Simulation summary

According to r2SCAN on r2SCAN+rVV10 geometries, a surface Mo atom (bonded to H and 10 Mo, and to C and Co of the adsorbate; 0.1 Å above the adsorbate-free surface's top heavy atom) beside intact adsorbed CoCp2 on pristine molybdenum (110) substrate (coverage 0.89 per nm²) (remark: partly dissociated, with a bond stretched by over 18%) has a Bader atomic charge q(Mo) in the electronic ground state of 0.22 e and a Bader charge of Mo with the core hole (hole charge included) of -0.23 e.